Computed values

In2O3 with an amorphous structure, O atom (bonded to 4 In; 3.11 Å from the defect) at an O vacancy holding two H (charge 0; as two H on metals; the missing O was bonded to 3 In; nearest metals In at 2.2 Å, In at 2.3 Å, In at 2.4 Å, In at 3.2 Å and In at 3.2 Å) by r2SCAN (remark: not checked against measurements; a learned potential made the glass; with the core hole its sign may differ) => initial-state oxygen 1s core-electron binding energy minus its mean value in the film without defects 0.07 eV, defect-induced initial-state shift in the O 1s binding energy of the same atom -0.10 eV
amorphous ternary oxide containing indium and zinc in a mole ratio of 2 to 1, O atom (bonded to 4 In; 2.76 Å from the defect) at interstitial H (charge -1; as H on metal; nearest metals Zn at 1.7 Å, In at 2.0 Å, Zn at 2.5 Å, In at 3.1 Å and In at 3.3 Å) by r2SCAN (remark: not checked against measurements; a learned potential made the glass; usually not the lowest form at this charge; includes a lasting rearrangement of the glass; without the cell's charged background, about 0.2 eV higher per unit of positive charge; with the core hole its sign may differ) => initial-state oxygen 1s core-electron binding energy minus its mean value in the film without defects 0.48 eV, defect-induced initial-state shift in the O 1s binding energy of the same atom -0.21 eV
amorphous In-Ga-Zn oxide (In:Ga:Zn = 3:1:1), O atom (bonded to 2 In and 1 Zn; 2.83 Å from the defect) at interstitial H (charge +1; as a hydroxyl; nearest metals In at 2.5 Å, Ga at 2.6 Å, Zn at 2.6 Å, In at 2.6 Å and In at 2.7 Å) by r2SCAN (remark: not checked against measurements; a learned potential made the glass; without the cell's charged background, about 0.2 eV higher per unit of positive charge; with the core hole its sign may differ) => initial-state oxygen 1s core-electron binding energy minus its mean value in the film without defects -0.32 eV, defect-induced initial-state shift in the O 1s binding energy of the same atom 0.27 eV
amorphous ternary oxide containing indium and gallium in a mole ratio of 3 to 1, O atom (bonded to 1 In and 2 Ga; 2.64 Å from the defect) at interstitial H (charge -1; as H on metal; nearest metals In at 1.8 Å, Ga at 2.1 Å, In at 2.7 Å, In at 2.9 Å and In at 3.3 Å) by r2SCAN (remark: not checked against measurements; a learned potential made the glass; usually not the lowest form at this charge; without the cell's charged background, about 0.2 eV higher per unit of positive charge; with the core hole its sign may differ) => initial-state oxygen 1s core-electron binding energy minus its mean value in the film without defects 0.19 eV, defect-induced initial-state shift in the O 1s binding energy of the same atom 0.13 eV
non-crystalline In–Ga–Zn oxide with [In]:[Ga]:[Zn] = 1:1:2, O atom (bonded to 1 In, 1 Ga and 2 Zn; 3.30 Å from the defect) at an O vacancy (charge 0; the missing O was bonded to 1 Ga and 3 Zn; nearest metals Ga at 1.4 Å, Zn at 1.7 Å, Zn at 1.7 Å, Zn at 2.3 Å and Zn at 3.3 Å) by r2SCAN (remark: not checked against measurements; a learned potential made the glass; with the core hole its sign may differ) => initial-state oxygen 1s core-electron binding energy minus its mean value in the film without defects 0.56 eV, defect-induced initial-state shift in the O 1s binding energy of the same atom 0.08 eV
amorphous In-Zn oxide (In:Zn = 1:3), O atom (bonded to 1 In and 3 Zn; 3.96 Å from the defect) at interstitial H (charge -1; as a hydroxyl; nearest metals Zn at 2.3 Å, Zn at 2.4 Å, Zn at 2.5 Å, Zn at 2.5 Å and Zn at 2.5 Å) by r2SCAN (remark: not checked against measurements; a learned potential made the glass; it may ionize in a larger cell; metals trap two of the electrons, and in HSE06 such forms are almost never as stable as charge +1; without the cell's charged background, about 0.2 eV higher per unit of positive charge; with the core hole its sign may differ) => initial-state oxygen 1s core-electron binding energy minus its mean value in the film without defects 0.28 eV, defect-induced initial-state shift in the O 1s binding energy of the same atom 0.08 eV
amorphous In-Ga-Zn oxide (In:Ga:Zn = 4:1:1), O atom (bonded to 1 In, 1 Ga and 2 Zn; 2.89 Å from the defect) at an O vacancy with one H 3.2 Å away (charge -1; as H on metal; the missing O was bonded to 2 In, 1 Ga and 1 Zn; the metals nearest to the vacant site are Ga at 1.5 Å, In at 1.9 Å, In at 2.1 Å, Ga at 3.7 Å and In at 3.8 Å) by r2SCAN (remark: not checked against measurements; a learned potential made the glass; it may ionize in a larger cell; metals trap two of the electrons, and in HSE06 such forms are almost never as stable as charge +1; includes a lasting rearrangement of the glass; without the cell's charged background, about 0.2 eV higher per unit of positive charge; with the core hole its sign may differ) => initial-state oxygen 1s core-electron binding energy minus its mean value in the film without defects 0.07 eV, defect-induced initial-state shift in the O 1s binding energy of the same atom -0.20 eV
amorphous ternary oxide containing indium and zinc in a mole ratio of 1 to 2, O atom (bonded to 1 In and 3 Zn; 3.39 Å from the defect) at an O vacancy (charge 0; the missing O was bonded to 2 In and 1 Zn; nearest metals Zn at 1.6 Å, In at 1.7 Å, In at 1.8 Å, In at 3.3 Å and Zn at 3.6 Å) by r2SCAN (remark: not checked against measurements; a learned potential made the glass; with the core hole its sign may differ) => initial-state oxygen 1s core-electron binding energy minus its mean value in the film without defects -0.10 eV, defect-induced initial-state shift in the O 1s binding energy of the same atom 0.02 eV
non-crystalline In–Ga–Zn oxide with [In]:[Ga]:[Zn] = 1:3:6, O atom (bonded to 1 In and 2 Ga; 3.27 Å from the defect) at an O vacancy (charge 0; the missing O was bonded to 1 Ga and 3 Zn; nearest metals Zn at 1.7 Å, Zn at 1.7 Å, Zn at 1.9 Å, Ga at 2.1 Å and Ga at 3.3 Å) by r2SCAN (remark: not checked against measurements; a learned potential made the glass; with the core hole its sign may differ) => initial-state oxygen 1s core-electron binding energy minus its mean value in the film without defects -0.33 eV, defect-induced initial-state shift in the O 1s binding energy of the same atom 0.02 eV
amorphous ternary oxide containing gallium and zinc in a mole ratio of 1 to 5, O atom (bonded to 1 Ga and 2 Zn; 2.64 Å from the defect) at an O vacancy holding one H (charge +1; as H on metal; the missing O was bonded to 2 Ga and 1 Zn; nearest metals Ga at 1.9 Å, Ga at 2.0 Å, Zn at 2.6 Å, Zn at 3.0 Å and Zn at 3.4 Å) by r2SCAN (remark: not checked against measurements; a learned potential made the glass; without the cell's charged background, about 0.2 eV higher per unit of positive charge; with the core hole its sign may differ) => initial-state oxygen 1s core-electron binding energy minus its mean value in the film without defects 0.08 eV, defect-induced initial-state shift in the O 1s binding energy of the same atom 0.26 eV
amorphous In-Ga-Zn oxide (In:Ga:Zn = 2:1:3), O atom (bonded to 1 In and 3 Zn; 3.34 Å from the defect) at an O vacancy (charge 0; the missing O was bonded to 1 In and 3 Zn; nearest metals In at 1.4 Å, Zn at 1.9 Å, Zn at 2.0 Å, Zn at 2.2 Å and Zn at 3.2 Å) by r2SCAN (remark: not checked against measurements; a learned potential made the glass; with the core hole its sign may differ) => initial-state oxygen 1s core-electron binding energy minus its mean value in the film without defects -0.53 eV, defect-induced initial-state shift in the O 1s binding energy of the same atom 0.08 eV
amorphous ternary oxide containing indium and zinc in a mole ratio of 1 to 5, O atom (bonded to 2 In and 2 Zn; 3.90 Å from the defect) at interstitial H (charge +1; as a hydroxyl; nearest metals Zn at 2.4 Å, Zn at 2.4 Å, Zn at 2.5 Å, In at 2.7 Å and Zn at 2.7 Å) by r2SCAN (remark: not checked against measurements; a learned potential made the glass; without the cell's charged background, about 0.2 eV higher per unit of positive charge; with the core hole its sign may differ) => initial-state oxygen 1s core-electron binding energy minus its mean value in the film without defects 0.30 eV, defect-induced initial-state shift in the O 1s binding energy of the same atom 0.17 eV